Simulation summary

| Crystal | Case | Theory | Remark | Computed mean energy of the majority-spin W d level in the gap above the valence band edge [eV] | Computed bottom of the majority-spin W d level in the gap, above the valence band edge [eV] | Computed majority-spin W d gap-level top, E − E_VBM [eV] | Fractional occupation of the majority-spin W d level within the gap [%] | W character of the majority spin in-gap W d level [%] |
|---|---|---|---|---|---|---|---|---|
| rutile GeO2 (P42/mnm) with W on 2.08% of the Ge sites (7.5×10²⁰ cm⁻³) | periodic array of neutral dopants, at the undoped r2SCAN lattice, site symmetry mmm, no spin-orbit coupling | r2SCAN | not checked against measurements; another form is close in energy, and other methods may prefer it; dopant states pin the Fermi level, so the carrier count is an estimate | 1.65 | 1.64 | 1.65 | 100 | 78 |